Computed values

* Sc4Bi3Se [Cmmm]: r2SCAN resistivity at 300 K (a) 35 μΩ cm, resistivity at 300 K (b) 31 μΩ cm, resistivity at 300 K (c) 32 μΩ cm